Calculated properties

| crystal | space group | case | method | remark | result |
|---|---|---|---|---|---|
| Pb6S5Te | C2/m | - | GW (G0W0@r²SCAN) | - | theoretical energy gap 0.88 eV |
| Pt4Pd4MgCd | C2/m | - | optB88-vdW | doubtful: it includes the strain energy of another functional's geometry | ΔH$_f$ -0.31 eV per atom |
| Ca2SSe | R-3m | -0.75% biaxial strain in the (0001) plane | PBEsol | without LO-TO splitting | top zone-centre optical mode 269 cm-1 |
| monoclinic Be$_3$ZnSeTe$_3$ | No. 6 | ε$_{biax}$ = -2% in the (100) plane | HSE06 | without LO-TO splitting | top zone-centre optical mode 544 cm-1 |
| cubic MnPt$_7$ | No. 225 | - | TPSS | not the ground state | density of states within about 0.2 eV of the Fermi energy 1.212 states/eV per atom; spin polarisation of the electronic states near the Fermi level 3.04 %; largest on-site spin moment 4.018 Bohr magnetons |
| orthorhombic NbNiSi | No. 74 | - | rev-vdW-DF2 | - | ΔH$_f$ -0.65 eV per atom |
| tetragonal ordered Cs$_{0.5}$Rb$_{0.5}$LiSe | No. 99 | - | PBEsol | - | frequency of the lowest Γ-point optical mode (negative values denote imaginary frequencies) 60.49 cm-1; average high-frequency dielectric constant 4.392; directionally averaged long-wavelength refractive index 2.096 |
| tetragonal CaCo$_2$P$_2$ | No. 139 | - | HSE06 | - | frequency of the lowest Γ-point optical mode (negative values denote imaginary frequencies) 203.1 cm-1 |
| tetragonal Cu$_2$ZnGeTe$_4$ | No. 121 | - | BEEF-vdW | - | average volume per atom 28.9 Å^3/atom |
| orthorhombic AlNbO$_4$ (aluminium niobate) | No. 30 | - | HSE06 | - | unit cell dimension a 4.808 Å; b-axis length 4.586 Å; c lattice constant 5.454 Å; calculated density 5.078 g/cm³; mean nearest-neighbor separation 1.882 Å; shortest Al–X distance (X in the first shell) 1.842 Å |
| rhombohedral VSnO$_2$ | No. 166 | - | r2SCAN | - | frequency of the lowest Γ-point optical mode (negative values denote imaginary frequencies) 61.91 cm-1 |
| orthorhombic YScN$_2$ | No. 59 | - | PET-OMat-S+D3(BJ) (machine-learned potential) | - | average volume per atom 12.8 Å^3/atom |
| RbBaAs | P4/nmm | - | PET-OMat-S+D3(BJ) (machine-learned potential) | - | average volume per atom 43.0 Å^3/atom |
| monoclinic ordered Bi$_2$S$_{0.5}$Se$_{0.5}$Te$_2$ | No. 6 | - | HISS | - | theoretical lowest direct band-gap energy E$_{dir}$ 1.325 eV |
| monoclinic MgZnGeSe$_2$S$_2$ | No. 5 | - | r2SCAN | doubtful | harmonic mean of the directional hole effective masses 0.491 m_e |
| trigonal Nb$_2$CuCS$_2$ | No. 156 | at 10 gigapascals | PBEsol | - | average volume per atom 13.5 Å^3/atom |